DFT-r2SCAN gives Sr2HfSnS6 (space group P4mm) an electronic density of states near the Fermi level (within about 0.2 eV) of 0.108 states/eV per atom. r2SCAN+rVV10 gives Y8Fe2InGa5 (space group I4/mmm) an E_form of -0.45 eV atom⁻¹.